DFT results

gaseous Mo(C2H5)Cp(CO)2 by ωB97X-D3(BJ) => net dipole moment 3.97 D
ordered Hf0.5Zr0.5O2 in Pc, No. 7, Cu incorporated on the Hf sublattice (Cu_Hf), total spin moment of 1 μB in the -2 charge state and 0 μB in the -3 charge state by DD-r²SCAN => ΔQ (-2/-3) 3.96 amu^½ Å, maximum atomic displacement between charge states -2 and -3 0.42 Å
aqueous-phase reaction between H2O and Ge(OH)2(GeH3)2 forming GeH4 and Ge(OH)3(GeH3), non-ionized species at 1 mol·L⁻¹ in pure water, solvent not modeled explicitly by ωB97M-V/C-PCM//B3LYP-D4 (remark: checked against only a few measurements) => ΔG_rxn at 25 °C -28.3 kJ/mol
pristine (100) surface of TiN, tetrakis(dimethylamido)hafnium adsorbed on a full inhibitor layer of 3-hexyne (bound by hexyne → C6H9* + ½ H2; 2.8 per nm²), less one molecule per cell,, lateral cell area: 1.78 nm² by r²SCAN+rVV10 (remark: its electronic state is in doubt) => d_min(H_molecule–Ti_surface) 2.32 Å, Hf height of the precursor above the pristine layer's top heavy atom 1.3 Å, sum of the Bader net atomic charges over the adsorbed molecule 0.01 e
amorphous InGaZnO4 (cooled at 270 K/ps), O atom (neighbours Zn at 1.95 Å (which has 3 O), Zn at 2.07 Å (4 O), In at 2.16 Å (5 O), In at 2.20 Å (5 O); 2.7 Å from the defect) at an O vacancy holding two H (charge 0; as two H on metals; the missing O was bonded to 1 In, 1 Ga and 2 Zn; nearest metals Ga at 1.8 Å, Zn at 2.0 Å, In at 2.2 Å, Zn at 2.3 Å and In at 3.6 Å) by HSE06 ΔSCF on r²SCAN geometries (remark: not checked against measurements; a learned potential made the glass) => O 1s core-level binding energy shift relative to the O average in the defect-free film -0.19 eV
the gas-phase dissociation GeHMe⁺ → GeMe + H⁺ by ωB97M-V//ωB97X-D3(BJ) (remark: not checked against measurements) => fragmentation energy at 0 K 7.99 eV
rock-salt ZrN, Ga incorporated on the Zr sublattice (Ga_Zr) by DFT-PBEsol (remark: not checked against measurements) => one third of the trace of the isotropic elastic dipole tensor, Tr(P)/3 (positive if the defect expands the lattice) -4.4 eV
methylated amorphous SiO2 (a model of SiOCH), with 2.8 Si-CH3 and 1.4 OH per nm², reaction O-H* + Ru(tmm)(CO)3 → O-Ru(CO)3(tmm·H)* (Ru(tmm)(CO)3 = tricarbonyl(trimethylenemethane)ruthenium) at a full inhibitor layer of benzoic acid (bound by PhCOOH + OH* → C7H5O2* + H2O; 0.7 per nm²), 1.45 nm² cell by HSE06-D3(BJ)//r²SCAN+rVV10 (remark: not checked against measurements; one patch of a glass that a learned potential made; the slab may have a lower form) => transition-state energy relative to the separated reactants 1.33 eV, energy barrier with respect to the adsorbed state 2.01 eV, ΔE‡ shift of the TS level by the inhibitor (inhibited − uninhibited, best site on each) 0.89 eV, energy of the adsorbed products relative to the separated reactants 0.42 eV
bare Cu(100) surface, Si atom (in SiH2; bonded to 2 H, and to 4 Cu of the surface) of reacted SiH4 (split into SiH2 (on Cu) and 2 × H (on Cu)), adsorbate coverage of 0.99 per nm² by r²SCAN ΔSCF on r²SCAN+rVV10 geometries (remark: its lab check passed, but had no case like this; other products may be lower) => EB(Si 2p3/2) (EF = 0, calibrated to one experimental line) 100.04 eV
Al8Mo3 in C2/m, randomly placed Mo vacancies, 6.1 per 100 lattice sites, or 22% of the Mo sites by DFT-PBEsol => root mean square deviation (RMSD) of atomic positions from the lattice sites 0.13 Å, largest principal strain against the perfect crystal at equal volume (in any cell, uncertain by up to 2 points) 3.0 %
amorphous AlN, one He atom by transition-state theory on r²SCAN+rVV10 (remark: not checked against measurements; a learned potential made the glass; uncertain by an order of magnitude or more; a real film may be far more permeable; in some cells counted from a lower form of the glass) => lg P at 25 °C (permeability P in mol/(m·s·Pa), dilute permeant, median over 5 cells) -55.7, lg P at 200 °C (permeability P in mol/(m·s·Pa), dilute permeant, median over 5 cells) -40.1, lg P at 400 °C (permeability P in mol/(m·s·Pa), dilute permeant, median over 5 cells) -32.2
gas-phase reaction Ru(tmm)(CO)2 + Si(OH)3(Si(OH)3) → Ru(Si(OH)3)2(tmm)(CO)2, second reactant: a molecular model of an oxygen vacancy, which is an Si-Si bond; surface modeled: silica; tmm: trimethylenemethane by PBE0-D3(BJ)//ωB97X-D3(BJ) (remark: not checked against measurements) => enthalpy of activation at 298 K (singlet pathway, from separated reactants) -26.9 kJ/mol
gaseous TiBr⁻, triplet, anion of: titanium monobromide by PBE0-D3(BJ)//ωB97X-D3(BJ) (remark: the singlet is spin-contaminated, so the true gap is probably about twice this) => singlet energy relative to the triplet (without ZPE) 0.48 eV
the gas-phase dissociative ionization e⁻ + C2H5I → CH2ICH2 + H⁺ + 2 e⁻, parent molecule: iodoethane by ωB97M-V//ωB97X-D3(BJ) => thermochemical threshold at 0 K 17.53 eV
layered hexagonal Al0.67Sc0.33N (layers constrained to be planar) doped with 12.5% Zn on the cation sublattice and charge-compensated by 4.17% vacancies on the N sublattice, no applied stress, one SQS realization with cell contents Al26Sc16Zn6N46 by r²SCAN+rVV10 => CN_eff(Al) 4.4, average length of bonds to Al 1.961 Å, CN_eff(Sc) 4.7, average length of bonds to Sc 2.114 Å, CN_eff(Zn) 3.9, average length of bonds to Zn 2.057 Å
amorphous mixed oxide of indium, gallium and zinc in the atomic proportions 2:1:2, O atom (neighbours Zn at 1.97 Å (which has 4 O), In at 2.13 Å (6 O), Zn at 2.13 Å (4 O), In at 2.15 Å (5 O); 2.89 Å from the defect) at an O vacancy (charge +2; the missing O was bonded to 2 Ga and 1 Zn; nearest metals Zn at 2.1 Å, Ga at 2.3 Å, Ga at 2.8 Å, Zn at 3.1 Å and In at 3.1 Å), 1 eV smearing, energy calibration from the experimental ZnO peak position by r²SCAN with half a core hole (remark: such values missed their lab check; a learned potential made the glass) => rising-edge energy at 0.25 Mb in the O K-edge absorption spectrum 531.57 eV, O K-edge XAS centroid (528–548 eV) 538.67 eV, photon energy of the 1st of 2 absorption maxima at the oxygen K edge 534.0 eV, O K-edge NEXAFS peak energy (2nd peak out of 2) 538.1 eV
wurtzite AlN containing 8.33 at.% boron relative to total cations, film orientation (0001), -1% biaxial strain, Al44B4N48 simulation cell, one quasi-random structure by DFT (LDA) (remark: the same calculation in r2SCAN+rVV10 missed its lab check) => ion-clamped dielectric constant perpendicular to c 4.50, high-frequency dielectric constant parallel to the c axis 4.74
Si:Te (Fd-3m, 3.12 at.% substitutional, N_Te = 1.5×10²¹ cm⁻³), neutral dopants arranged periodically, fixed undoped r2SCAN cell, without spin-orbit interaction by LAK on r²SCAN geometries (remark: the same calculation in HSE06 missed its lab check) => calculated energy gap change due to doping, between the band edges of host character -0.172 eV
bond scission of adsorbed CH2C(C)OH that gives CHC(C)OH* and H* on rhodium (211) by rev-vdW-DF2 => C-H bond length in the transition state (breaking bond) 1.56 Å, modulus of the imaginary harmonic frequency of the transition structure on a rigid slab 822 cm⁻¹, net Bader charge of the adsorbate at the transition state -0.39 e, zero-point energy correction to the forward activation energy -0.13 eV
intact Si–O bond near the amorphous La2O3/amorphous SiO2 interface, 2.7 Å into the amorphous SiO2 from interface 1, total charge 0, reaction: Si-O + a free H atom → Si• + H-O by DFT-HSE06 (remark: one path at one site in one model; an end point may not be fully relaxed; may include a change elsewhere in the stack; more than one step, with one saddle converged; not checked against measurements) => Ea (forward) 0.06 eV
β-Si3N4, Sn incorporated on the Si sublattice (Sn_Si), orientationally averaged, -2 charge state, Sn displaced on relaxation into an interstitial–vacancy-like pair, without phonon–carrier scattering by r²SCAN + T-matrix and Boltzmann transport (remark: this method missed its lab check on dopants that give free carriers; the defect's scattering is probably a little low; this method makes the pure crystal's conductivity far too high) => lattice thermal conductivity κL (300 K, 1e17 defects/cm³) 204 W m-1 K-1, 300 K lattice thermal conductivity at a defect density of 1E18 cm-3 195 W m-1 K-1, phonon thermal conductivity at room temperature and a defect density of 1 × 10¹⁹ cm⁻³ 149 W m-1 K-1, lattice thermal conductivity κL (300 K, 1e20 defects/cm³) 63.2 W m-1 K-1
SiClN(CH3)2* → SiN(CH3)2* + Cl* on Co/Si-terminated CoSi(100) by optB88-vdW//rev-vdW-DF2 (remark: not checked against measurements) => ΔE of reaction with adsorbates at infinite separation 0.38 eV
alpha-GeSe in Pnma, No. 62, Mg incorporated on the Ge sublattice (Mg_Ge) by DD-RSH-CAM => nearest-neighbor Mg-Se distance (charge state 0) 2.58 Å, magnitude of the Mg displacement from its lattice site for defect charge 0 0.47 Å
reaction Ru(acac)* → Ru(CH3C(O)CHC(CH2)O)* + H* on Ru(0001), acac: acetylacetonate by harmonic transition-state theory on r²SCAN+rVV10//rev-vdW-DF2 (remark: the same calculation in rev-vdW-DF2 missed its lab check on barriers) => 200 °C forward rate constant, log10(k/s⁻¹) 12.4, 300 °C forward rate constant, log10(k/s⁻¹) 12.2, 400 °C forward rate constant, log10(k/s⁻¹) 12.1, log10 of the reverse reaction rate per site in s⁻¹ at unit coverages and 300 °C 4.2
Ta-terminated rock-salt TaN(111) / bcc Mo(110) junction, listed bottom to top, common cell with 5:6 surface unit cells, peak strain 0.7%, successive crystals' close-packed directions rotated 19° by PBEsol + Landauer transport (remark: the same calculation in r2SCAN missed its lab check on sharp joins of pure metals; an idealized interface) => specific resistance 1.34 fΩ m², mean electron reflectivity (incidence from the lower TaN) 71.1 %, average reflection probability R for electrons incident from the upper Mo side 59.8 %, ballistic Landauer conductance per unit area 0.4871 ×10¹⁵ S/m²
CaPd2Si2 in I4/mmm, No. 139, r2SCAN-relaxed structure by HSE06 + Boltzmann transport with a constant relaxation time (remark: the same calculation in r2SCAN missed its lab check on Hall coefficients for a constant mean free path; a component's sign depends on the scattering that is assumed) => initial slope dρ_H/dB of the ordinary Hall resistivity for B ∥ a at 295 K (negative if electron-like) 0.936 ×10⁻¹⁰ m³/C, ordinary Hall coefficient R0 in the low-field limit (T = 295 K, H ∥ c, negative for electrons) 0.004 ×10⁻¹⁰ m³/C, orientationally averaged weak-field ordinary Hall coefficient at 295 K 0.625 ×10⁻¹⁰ m³/C
chlorinated α-Al2O3(0001), with 5.1 terminal Cl and 5.1 bridging OH per nm², surface Al atom (bonded to 6 O; 3.6 Å below the surface's top heavy atom; one of 14 alike) by r²SCAN ΔSCF on r²SCAN+rVV10 geometries (remark: its lab check passed, but had no case like this; its calibration, in a metal, may not carry over) => Al 2p3/2 photoelectron peak position on a vacuum-referenced binding-energy scale calibrated with one experimental line 81.09 eV
gaseous FeO2, name: iron dioxide by r²SCAN-D4//ωB97X-D3(BJ) (remark: not checked against measurements; a ground state's spin is unsure; lacks the spin-orbit correction) => adiabatic ionization potential with rearrangement of the cation 10.60 eV
the aqueous oxidation of the Si-H bond of Si(OH)F2-H by peracetic acid, 3 further explicit waters, etchant at 1 mol/L, multistep oxidation by DLPNO-CCSD(T)/CBS//B3LYP-D4 plus ωB97M-V/SMD solvation (remark: this method missed its lab check; the change with temperature is unreliable) => decadic logarithm of the Eyring–Polanyi rate per bond in s⁻¹ at 80 °C with etchant at 1 mol dm⁻³ -1.0
gas-phase reaction BiH2(iBu) → BiH + isobutane by PBE0-D3(BJ) (remark: not checked against measurements; spin-orbit coupling is treated only roughly) => reaction enthalpy at 298 K -19.9 kJ/mol, reaction entropy ΔSr (298 K, 1 bar) 124 J/(mol K)
Ni2Si in Pnma, No. 62, silicon-on-nickel-site plus nickel monovacancy pair by DFT-r2SCAN (remark: this method missed its lab check on diffusion in compounds) => energy barrier for migration in the a direction, Em 1.44 eV, total activation enthalpy of diffusion along [100], ΔHf + ΔHm, at stoichiometry and 300 °C 4.51 eV, migration energy along a, referenced to the lowest-energy metastable state on the migration path 1.28 eV, Em along b 1.33 eV, activation energy for diffusion along b (formation + migration), stoichiometric crystal at 300 °C 4.40 eV, migration energy along b, referenced to the lowest-energy metastable state on the migration path 0.95 eV
gaseous Zr(NHMe)4⁺, doublet, cation of: tetrakis(methylamido)zirconium by ωB97X-D3(BJ) => zero point energy (ZPE) 5.844 eV